First-principles data

According to PBE0-D3(BJ)//ωB97X-D3(BJ), gaseous BMe(OH)2 (name: dihydroxy(methyl)borane) (remark: not checked against measurements) has an IP_vert of 11.60 eV and an IP_ad of 10.38 eV. At the r2SCAN meta-GGA level, the Σ73 (830)[001] symmetric tilt grain boundary in fcc Al shows a minimum Al-Al internuclear distance of 2.51 angstrom. At the r2SCAN meta-GGA level, an O atom (bonded to 3 In; 2.65 Å from the defect) at an O vacancy (charge +2; the missing O was bonded to 1 Ga and 2 Zn; nearest metals Zn at 2.4 Å, Zn at 2.5 Å, Ga at 2.7 Å, In at 2.9 Å and Ga at 3.4 Å) in amorphous In-Ga-Zn oxide (In:Ga:Zn = 5:1:3) (remark: such values missed their lab check; a learned potential made the glass) shows a ¹⁷O quadrupolar coupling constant C_Q of 5.13 MHz and an EFG asymmetry parameter η of 0.66. At the rev-vdW-DF2 level, an ordered monolayer of the sulfonic acid C10H5F17O3S (R-SO3H → RSO3* + H*, R = 1H,1H,2H,2H-perfluorodecyl, H* on a surface anion) on bare α-Al2O3(0001) (remark: not checked against measurements; a small difference, which magnifies errors) shows a reaction energy ΔEr per molecule inserted into the monolayer (from 2.56 to 3.41 molecules/nm², negative if downhill) of -3.2 eV. At the transition-state theory on r²SCAN+rVV10 level, the reaction [C6H5N]H* + CoCp2 → [C6H5N]Co(C5H5)* + CpH (CoCp2 = bis(cyclopentadienyl)cobalt) at a full inhibitor layer of aniline (bound by aniline → C6H6N* + ½ H2; 2.0 per nm²) on Co(0001) (clean surface) (1.47 nm² cell, gas at 10 Pa) (remark: not checked against measurements; a spectator ligand has slipped on or left its metal; with estimated vibrations) shows a base-10 logarithm of the Arrhenius A factor for reaction from the adsorbed precursor state in s⁻¹ at 250 °C of 11.2 and a base-10 logarithm of the unimolecular rate constant from the adsorbed state in s⁻¹ at 250 °C of -4.1. According to r²SCAN+rVV10, a t-ZrO₂ (112) slab in vacuum (P42/nmc, 8 cation layers) (indexed on a 3.6 × 3.6 × 5.2 Å cell, with 3 × (O replaced by 2 F) on each face per 37 Å² cell) (remark: not checked against measurements; it may have no barrier to the lower form; only metastable) has an average bond length d_avg in cation layer 1 from the surface (mean of both sides of the slab) of 2.061 angstrom, an average bond length d_avg in cation layer 2 from the surface (mean of both sides of the slab) of 2.142 angstrom, an average bond length d_avg in cation layer 3 from the surface (mean of both sides of the slab) of 2.179 angstrom and an average bond length d_avg in cation layer 4 from the surface (mean of both sides of the slab) of 2.131 angstrom. According to detailed balance with unit sticking on r²SCAN+rVV10//rev-vdW-DF2, Si₂H₆* on Co/Si-terminated CoSi(100) (remark: the same calculation in rev-vdW-DF2 missed its lab check on binding energies; some starts fell apart, so it may be short-lived; the slab's lower magnetic state isn't used) has a log10 of the desorption rate constant in s⁻¹ at 200 °C of -11.0, a log10 of the desorption rate constant in s⁻¹ at 300 °C of -6.1 and a log10 of the desorption rate constant in s⁻¹ at 400 °C of -2.7. At the PBEsol + dilute-defect thermodynamics with r²SCAN vibrations level, an Al monovacancy in Pd₂Al₃ (space group P-3m1, trigonal) (site of multiplicity 2 and symmetry 3m.) (remark: the same calculation in r2SCAN missed its lab check on diffusion in compounds) shows a log10 of the equilibrium defect concentration per lattice site at 400 °C in the stoichiometric crystal of -17.7, a log10 of the equilibrium defect concentration per lattice site at 400 °C with 0.2 at.% excess Al of -18.1 and a log10 of the equilibrium defect concentration per lattice site at 400 °C with 0.2 at.% excess Pd of -17.3. According to r²SCAN+rVV10, the reaction In(Me2amd)2* + F* + H(Me2amd)(g) → In(Me2amd)3* + HF(g) (Me2amd = N,N'-dimethylacetamidinate) at a top In atom (originally bonded to 6 F) on (01-12) InF₃ surface (1.17 nm² cell) (remark: not checked against measurements; a state may be metastable; crowded by its periodic images) has an energy of reaction for ligand uptake of 0.45 eV. According to rev-vdW-DF2, the PtCl₂(CO)₂* → PtCl₂(CO)* + CO* reaction on silicon-terminated PtSi(011) (axes b < a < c) (remark: this method missed its lab check; a pose with a barely broken bond is lower; it probably has a faster way to split; only an estimate, as no saddle converged) has an Ea from the adsorbed reactant of 0.15 eV. At the rev-vdW-DF2 level, the reaction Al(Me-amd)(C2H5)* → Al(C2H5)* + Me-amd* on Al-terminated RuAl(100) (Me-amd: N,N'-dimethylacetamidinate) (remark: this method missed its lab check) shows an Ea from the adsorbed reactant of 0.71 eV. According to ωB97X-D3(BJ), gaseous CrO(OH) (name: hydroxooxochromium) has a harm. freq. (mode 1/6, ascending) of 163 cm^-1, a harm. freq. (mode 2/6, ascending) of 417 cm^-1, a harm. freq. (mode 3/6, ascending) of 513 cm^-1, a harm. freq. (mode 4/6, ascending) of 740 cm^-1, a harm. freq. (mode 5/6, ascending) of 1036 cm^-1 and a harm. freq. (mode 6/6, ascending) of 3970 cm^-1. According to r2SCAN meta-GGA, a F–Au defect pair (Fᵢ–Au_Si) in c-Si (charge +2, Cs but nearly C3v symmetry, local vibrational mode: the only one, mainly a stretch of Si-F) has a kinetic energy distribution (KED) fraction for the F atom in the defect of 0.61, a kinetic energy distribution (KED) fraction for one silicon atom 1.63 Å from the defect's fluorine of 0.39 and a vibration angle of the defect's F atom from a ⟨111⟩ direction of 1 °. At the r2SCAN meta-GGA level, B migration by the interstitial mechanism in wurtzite GaN (space group P63mc) (path: the lowest for long-range travel within one plane, charge +3) (remark: not checked against measurements) shows a diffusion energy barrier of 1.23 eV. At the r²SCAN+rVV10 level, one H2 molecule in SiO₂ in the amorphous state (at one cell's bottleneck, in a ring of 7 Si and 7 O atoms, centred 2.27 Å from the nearest atom of the undisturbed glass, closest contact H to O 2.11 Å) (remark: a learned potential made the glass) shows a length of the jump through the saddle point of 4.3 angstrom, a largest net atomic displacement in the glass network on barrier crossing of 0.1 angstrom, a single-hop migration barrier from the shallower site (coarser settings) of 0.37 eV and a single-hop migration barrier from the deeper site (coarser settings) of 0.45 eV. According to HSE06 hybrid DFT, O_N in the TaN(001)/m-HfO₂(001)/TaN(001) stack (in the electrode's outer plane at interface 1, at a site bonded to 5 Ta, 7.5×10¹³ per cm²) (remark: one site in one model; not checked against measurements) has a defect formation energy at the electrode Fermi level, referenced to O₂ and N₂ molecules of -1.25 eV. According to r2SCAN meta-GGA, an O atom (bonded to 1 In, 2 Ga and 1 Zn; 2.48 Å from the defect) at an O vacancy holding one H (charge +1; as H on metal; the missing O was bonded to 1 Ga and 3 Zn; nearest metals Zn at 1.7 Å, Zn at 1.9 Å, Zn at 2.1 Å, Ga at 2.7 Å and In at 3.5 Å) in a-In–Ga–Zn–O with cation ratio In:Ga:Zn = 1:2:1 (remark: not checked against measurements; a learned potential made the glass; without the cell's charged background, about 0.2 eV higher per unit of positive charge; with the core hole its sign may differ) has an initial-state contribution to the O 1s binding energy shift from the average over O atoms in the defect-free film of 0.24 eV and an initial-state chemical shift of the O 1s XPS binding energy from the same atom's defect-free value of 0.64 eV. At the r²SCAN + Boltzmann transport with a constant mean free path level, NiPdAs (space group P-62m) (r2SCAN structure) (remark: not checked against measurements) shows a transverse ordinary magnetoresistance Δρ/ρ0 (three-axis mean, B × mean free path = 100 T·nm) of 2.2 %, a transverse ordinary magnetoresistance Δρ/ρ0 (three-axis mean, B × mean free path = 1000 T·nm) of 50 %, a longitudinal orbital magnetoresistance Δρ/ρ at Bℓ = 100 T nm, averaged over three axes of 0.95 % and a longitudinal orbital magnetoresistance Δρ/ρ at Bℓ = 1000 T nm, averaged over three axes of 18 %. At the r2SCAN meta-GGA level, one N atom replacing one O atom in amorphous In-Ga-Zn oxide (In:Ga:Zn atomic ratio 4:1:1) (charge 0, with N bonded to Ga at 1.90 Å, Ga at 1.90 Å, In at 2.15 Å) (remark: a learned potential made the glass) shows a net Bader charge of that nitrogen atom of -1.15 e. At the r²SCAN + T-matrix and Boltzmann transport level, N on C's site in 3C-SiC (space group F-43m) (charge +1, no free-carrier scattering) (remark: this method missed its lab check on dopants that give free carriers; the defect's scattering is probably a little low; the change in the bonds probably reaches beyond the atoms calculated) shows a kL (300 K, defect conc. 1e17 cm⁻³) of 505 W/m-K, a lattice thermal conductivity at 300 K for a defect concentration of 1 × 10¹⁸ cm⁻³ of 505 W/m-K, a lattice thermal conductivity at 300 K for a defect concentration of 1 × 10¹⁹ cm⁻³ of 503 W/m-K, a κL at 300 K with 1 × 10²⁰ defects/cm³ of 484 W/m-K and a κph (T = 300 K, n_def = 1 × 10²¹ cm⁻³) of 389 W/m-K. At the harmonic transition-state theory on r²SCAN+rVV10//rev-vdW-DF2 level, the reaction Ir(MeCp)(cod)* + O* → Ir(MeCp)* + cyclo[CH(O)CH2CH2CHCHCH2CH2CH]* on Ir(111) (cod: 1,5-cyclooctadiene) (remark: the same calculation in rev-vdW-DF2 missed its lab check on barriers; the path may rise further; only an estimate, as no saddle converged) shows a lg(kf/s⁻¹) at 200 °C, site-normalised, unit coverages of -6.5, a lg(kf/s⁻¹) at 300 °C, site-normalised, unit coverages of -3.0, a lg(kf/s⁻¹) at 400 °C, site-normalised, unit coverages of -0.5 and a log₁₀(k_−1/s⁻¹), reverse step, per site with θ = 1 for each reacting adsorbate, T = 300 °C of -22.3. At the r2SCAN meta-GGA level, arsenic substituted for silicon at the (114)[1-10] symmetrical tilt grain boundary in C11b-structured WSi₂ (one solute atom per 0.82 nm²) (remark: not checked against measurements) shows a Δ(2γ_int) per solute atom in the Rice-Wang model, solute at its most stable site on either fracture surface (negative = embrittling) of -1.38 eV, an areal change in separation energy caused by the solute, for the most favorable site on either fracture surface of -0.27 J/m2 and a FS segregation energy of the solute from a substitutional site in bulk WSi₂, minimum-energy site on either fracture surface (negative = bound) of -2.07 eV. According to HSE06 hybrid DFT, an Al atom (bonded to 5 O at 1.83 to 1.94 Å; 3.7 Å from the defect's centre; 3.6 Å into the amorphous Al2O3 from the interface) at an O vacancy with added 2 H (charge +2; 0.1 Å into the amorphous Al2O3 from the interface) in a stack of amorphous Al2O3 on amorphous InGaZn4O7 (remark: one small model of the interface; includes a wider rearrangement of the stack; atoms move off their sites) has an Al IAO charge (ground state) of 1.35 e. According to rev-vdW-DF2//r²SCAN+rVV10, the reaction Mg(hfac)* + Cl* + Hhfac(g) → Mg(hfac)2* + HCl(g) at a top Mg atom (originally bonded to 5 Cl) on (10-14) MgCl₂ surface (1.56 nm² cell) (remark: not checked against measurements) has an energy of reaction for ligand uptake of -0.29 eV. At the HSE06 hybrid DFT level, polar orthorhombic (Pca21) Hf0.5Zr0.5O2 with Ga on 12.5% of the cation sites and Ta on 12.5% of the cation sites (stress-free, one quasi-random Hf12Zr12Ga4Ta4O64 cell, single domain, axis 1 the long one and 3 along the polarization as counted from fluorite) (remark: not checked against measurements; the polar phase is strongly distorted; functionals disagree widely) shows a d33,f of a substrate-clamped film along the c axis of -8.62 pm/V. At the ωB97M-V//ωB97X-D3(BJ) level, the gas-phase EI fragmentation pathway NiCl₂(C₂H₄) + e⁻ → NiCl(C₂H₄) + Cl⁺ + 2e⁻ (remark: not checked against measurements) shows a thermodynamic threshold energy at 0 K of 15.66 eV. According to scalar-relativistic r²SCAN, the Li–Ne pair (neutral atoms, isolated) (lowest electronic state found) has a ΔE from the lowest to the next-lowest electronic configuration found at R = 0.05 Å of 0.49 eV, a ΔE from the lowest to the next-lowest electronic configuration found at R = 0.07 Å of 0.89 eV, a ΔE from the lowest to the next-lowest electronic configuration found at R = 0.4 Å of 0.95 eV, a ΔE from the lowest to the next-lowest electronic configuration found at R = 0.45 Å of 0.87 eV and a ΔE from the lowest to the next-lowest electronic configuration found at R = 0.5 Å of 0.90 eV. According to DFT (PBEsol), Nb₅Ga₁₃ (space group Cmmm, orthorhombic) (r2SCAN structure, axes c < a < b) has a Sharvin conductance per unit area through the (001) plane of 0.327 ×10¹⁵ S/m², a Sharvin conductance per unit area through the (100) plane of 0.267 ×10¹⁵ S/m², a Sharvin conductance per unit area through the (010) plane of 0.185 ×10¹⁵ S/m², a Sharvin conductance per unit area through the (110) plane of 0.267 ×10¹⁵ S/m², a Sharvin conductance per unit area through the (101) plane of 0.286 ×10¹⁵ S/m² and a Sharvin conductance per unit area through the (011) plane of 0.327 ×10¹⁵ S/m². At the HSE06 hybrid DFT level, O-site vacancy in the amorphous phase of InGaZnO₄ (mean over 6 sites with 2 Ga + 1 Zn around the O site) (remark: a learned potential made the glass; not checked against measurements; the RPA puts such levels lower in energy; some of its traps are shallow in r2SCAN, and may ionise in a larger cell) shows an E_CBM − E(+2/0) with both charge states at the same site of -0.24 eV. According to ωB97M-V//ωB97X-D3(BJ), the gas-phase dissociative ionization e⁻ + CuCp(OH2) → CuCp⁺ + H2O + 2 e⁻ (remark: not checked against measurements) has a thermodynamic threshold energy at 0 K of 8.35 eV. At the r2SCAN meta-GGA level, diffusion of the Sn_Ti-V_Ti complex in rock-salt TiN (space group Fm-3m, cubic) (path: the lowest for long-range travel) (remark: a rival form or path lies close; not checked against measurements) shows a minimum eigenvalue of ΔPij = Pij(saddle) − ⟨Pij(ground state)⟩, averaged over orientations, P being the elastic dipole tensor (positive for expansion) of 5.0 eV, an intermediate principal value of the saddle-point elastic dipole tensor relative to the orientation-averaged ground state (positive = expansive) of 6.7 eV and a max. principal value of the migration dipole tensor, transition state minus orientational average of the ground state (> 0 for expansion) of 26.6 eV. At the ωB97X-D3(BJ) level, gaseous CrOCl⁺ (triplet, cation of: chlorooxochromium) (remark: a ground state's spin is unsure) shows a Cr-O internuclear distance of 1.499 angstrom, a Cr-Cl internuclear distance of 2.071 angstrom and a Cl–Cr–O interatomic angle of 126 °.